Computed values

| crystal | method | work of interfacial separation [J/m²] | shortest distance across the interface [Å] | potential step due to the interface dipole [eV] |
|---|---|---|---|---|
| LiF(100) covered by HfS3(001) | r2SCAN+rVV10 | 0.251 | 3.17 | -0.0378 |
| AlSb(100) covered by CdSiAs2(101) | r2SCAN+rVV10 | 1.08 | 2.45 | -0.212 |